Computed values

RuCoNiAl in #119, (100) facet, 5.4 Å slab by DFT-PBEsol → surface energy 2.57 J/m2
Zr2C in #166, (11-20) facet, 5.0 Å slab by DFT-PBEsol → surface energy 2.59 J/m2
Sc4RhAu2Ag in #166, (11-20) facet, 11.8 Å slab by DFT-HSE06 (remark: doubtful: it includes the strain energy of another functional's geometry) → surface energy 1.21 J/m2
La2PdAl2 in #12, (110) facet, 8.4 Å slab by DFT-r2SCAN → surface energy 1.06 J/m2
NbRu3Ni2Al4 in #38, (010) facet, 6.3 Å slab by DFT-r2SCAN → surface energy 2.26 J/m2
Mo2C in #166, (11-20) facet, 10.4 Å slab by WC (remark: doubtful: it includes the strain energy of another functional's geometry) → surface energy 3.52 J/m2
MoCr in #221, (110) facet, 8.4 Å slab by MACE-MPA-0 (machine-learned potential) → surface energy 2.70 J/m2
HfCo6Ga5 in Cmmm, (010) surface, 6.1 Å film by HISS (remark: doubtful: it includes the strain energy of another functional's geometry) → surface energy 0.57 J/m2
α′-Ag3In in #221, (111) facet, 9.6 Å slab by PET-MAD-S 1.6 (machine-learned potential) → surface energy 0.71 J/m2
PtPd6Au2 in #12, (001) facet, 15.8 Å slab by r2SCAN+SOC → surface energy 1.63 J/m2
LuPtAl in #62, (010) facet, 8.7 Å slab by DFT-PBEsol → surface energy 1.72 J/m2
Cu2HfSe3 in C2/m, (110) surface, 7.5 Å film by MACE-MPA-0 (machine-learned potential) → surface energy 0.45 J/m2